First-principles data

The etch step (*Ge)2(*GeH)GeH + HCl(g) → (*Ge)(*GeH)GeHCl + *GeH (HCl breaking the Ge-Ge back bond) on H/Ge(100)-(2×1) with H-Ge-Ge-H dimers (periodic slab with a lateral area of 1.28 nm²) was studied in r2SCAN+rVV10, where its length of the new Ge-Cl bond in the product equals 2.19 Å and its length of the new Ge-H bond in the product equals 1.53 Å.

The etch step (*Ge)2GeCl2 + HCl(g) → (*Ge)GeCl3 + *GeH (HCl breaking the Ge-Ge back bond; once the site has reacted with 1 Cl2) on Si0.5Ge0.5(100) (2×1) reconstruction with one Cl on each atom of the dimers (at a site where one Ge atom starts bonded to Cl at 2.14, Cl at 2.25, Ge at 2.43, Ge at 2.53 Å, 1.22 nm² cell) was studied in r2SCAN+rVV10 (remark: includes the strain of a crowded layer; one random arrangement of the alloy), where its length of the new Ge-Cl bond in the product equals 2.15 Å and its length of the new Ge-H bond in the product equals 1.53 Å.

Within r2SCAN+rVV10, the etch step (*Si)2GeCl2 + Cl(g) → (*Si)GeCl3 + *Si• (Cl• breaking the Ge-Si back bond, from the Ge side; once the site has reacted with 1 Cl2; Ge in place of the reacting Si atom) on Si(100)-(2×1), with one Cl on each dimer atom (1.18 nm² cell) (remark: includes the strain of a crowded layer) is found to have a length of the new Ge-Cl bond in the product of 2.16 Å.